Crystal; Symmetry; Case; Method; Remark; Result
InGaZnO4; P2/m; interstitial Ga, Ga and Zn ordered in rows, charge +3, atom: O with 1 Zn at 1.91 Å, 1 Ga at 2.00 Å and 2 In at 2.20 to 2.26 Å, 1.9 Å from the defect; DFT-r2SCAN; metastable, as the same atoms form a lower defect; "ground-state partial charge on oxygen from Bader analysis -1.28 e; shift in the QTAIM atomic charge of O from its value in the defect-free crystal 0.00 e"
SiO2 (amorphous, 4.1 surface OH per nm²); -; "surface O atom (bonded to Si, and to Hf of the adsorbate; 0.6 Å below the adsorbate-free surface's top heavy atom) beside the adsorbed product of the step O-H* + O-Hf(OMe)3* → (O)2Hf(OMe)2* + MeOH (earlier: Hf(OMe)4 monomer binds at O-H and loses OMe as MeOH), adsorbed at a surface density of 0.69 × 10¹⁴ per cm²"; r2SCAN on r2SCAN+rVV10 geometries; "one small patch, and a learned potential made the glass; the surface is metastable, as it has a lower form; the product may have lower forms"; "initial-state Bader charge of O (no core hole) -1.46 e; q_Bader(O) with the core hole (hole charge included) -0.82 e"
α-aluminum oxide; -; Ca_Al defect, charge -1, atom: O with 3 Al at 1.79 to 1.91 Å and 1 Ca at 2.08 Å, 2.1 Å from the defect; DFT-r2SCAN; -; "ground-state partial charge on oxygen from Bader analysis -1.62 e; shift in the QTAIM atomic charge of O from its value in the defect-free crystal 0.05 e"
baddeleyite-type hafnia; -; Zr_Hf–V_O, charge 0, on the O site with 4 Hf at 2.14 to 2.25 Å, atom: O with 3 Hf at 2.16 to 2.21 Å and 1 Zr at 2.22 Å, 2.2 Å from the defect; DFT-r2SCAN; the vacancy's electrons may be shared out unevenly; "ground-state partial charge on oxygen from Bader analysis -1.37 e; shift in the QTAIM atomic charge of O from its value in the defect-free crystal -0.02 e"
hydroxyl-covered monoclinic ZrO2(-111) with a bridging OH density of 4.5 × 10¹⁴ cm⁻²; -; "surface O atom (bonded to Zr, and to Hf of the adsorbate; accepting an H bond from O; 0.4 Å above the adsorbate-free surface's top heavy atom) beside the adsorbed product of the step O-H* + Hf(NEtMe)4 → O-Hf(NEtMe)3* + HNEtMe, adsorbed at a surface density of 0.75 × 10¹⁴ per cm²"; r2SCAN on r2SCAN+rVV10 geometries; the product may have lower forms; "initial-state Bader charge of O (no core hole) -1.23 e; q_Bader(O) with the core hole (hole charge included) -0.75 e"
Si(100)-(2×1), with one H on each dimer atom; -; "O atom (in C11H21O2; bonded to H and C; donating an H bond to O) of reacted 2,2,6,6-tetramethyl-3,5-heptanedione (enol) (turned into C11H21O2 (with H from the slab, on Si)), coverage 0.42 per nm²"; r2SCAN on r2SCAN+rVV10 geometries; other products may be lower; "initial-state Bader charge of O (no core hole) -1.25 e; q_Bader(O) with the core hole (hole charge included) -0.76 e; Bader electrons gained by the adsorbate upon core-hole creation (overestimates the charge transfer) 0.11"
HfZrO4; Pc; Ag on Hf's site, polar orthorhombic phase, Hf and Zr in alternate (001) planes, charge -3, atom: O with 2 Zr at 2.09 to 2.11 Å, 1 Hf at 2.15 Å and 1 Ag at 2.32 Å, 2.3 Å from the defect; DFT-r2SCAN; -; "ground-state partial charge on oxygen from Bader analysis -1.28 e; shift in the QTAIM atomic charge of O from its value in the defect-free crystal 0.06 e"